monoclinic AlIn3N4 (No. 6), Hg_Al (site 1 of 2), 1 in every 4 substituted by r2SCAN+rVV10 => total spin moment per cell 0.987 μB, max. atomic spin moment m_s 0.357 μB